Calculated properties

compound; space group; method; D_calc [g/cm³]; energy above the convex hull of competing phases [meV per atom]; cohesive energy (E_coh) [eV/atom]; density of states at the Fermi level [per eV per atom]
VNiB; Pnma; GGA-PBE; 6.94; 47; 6.01; 0.24